{"formula": "ZrGa2-type TiAl2", "xc": "DFT-HSE06", "density of states within about 0.2 eV of the Fermi energy [states/eV per atom]": 0.290}
{"formula": "Pd6AgAu3Sb2", "sg": "Cm", "xc": "PET-MAD-S 1.6 (machine-learned potential)", "Hill-averaged shear modulus G_H [GPa]": 31.38, "isotropic Young's modulus in the Voigt–Reuss–Hill (VRH) scheme [GPa]": 86.91, "polycrystalline Poisson's ratio ν (Hill average)": 0.385, "longitudinal wave velocity of the polycrystalline aggregate [km/s]": 3.608, "transverse wave speed c_T in a polycrystalline solid [km/s]": 1.560, "elastic Debye temperature θ_D [K]": 204.2}
{"formula": "Pd10MgZn", "sg": "C2/m", "xc": "DFT-r2SCAN", "mass per unit volume [g/cm^3]": 10.75, "avg. NN distance r_NN [Å]": 2.735, "lattice constant a [Å]": 9.123, "lattice constant b [Å]": 8.293, "length of lattice vector c [Å]": 4.783, "angle β between the conventional lattice vectors a and c [degrees]": 99.76}
{"formula": "Ta2Ru3Al", "sg": "P4/mmm", "xc": "DFT-PBEsol", "wavenumber of the lowest-lying optical phonon at the Brillouin zone centre (negative if imaginary) [cm^-1]": 87.17}